[r2SCAN] MnInSi (Pnma, no. 62): calculated band-gap energy = 0.57 eV
[HSE12] NbMoCu3Al3 (Pmm2, no. 25), ε_[001] = +2.4%, uniaxial: calculated band-gap energy = 0.00 eV